First-principles data

amorphous InGaZnO4 (cooled at 270 K/ps), In atom (with a share of the trapped electrons; neighbours O at 2.15, 2.16, 2.27, 2.34 and 2.37 Å; nearest metal Ga at 2.60 Å; 2.34 Å from the defect) at an O vacancy holding one H (charge -1; as H on metal; the missing O was bonded to 1 In, 1 Ga and 2 Zn; nearest metals Ga at 1.9 Å, Zn at 2.1 Å, In at 2.3 Å, Ga at 2.4 Å and Zn at 2.5 Å); LAK on r2SCAN geometries (remark: such values missed their lab check, which had only other elements; a learned potential made the glass; metals trap two of the electrons, and in HSE06 such forms are almost never as stable as charge +1); quadrupole coupling constant C_Q of ¹¹⁵In: 263 MHz; quadrupolar asymmetry parameter ηQ: 0.75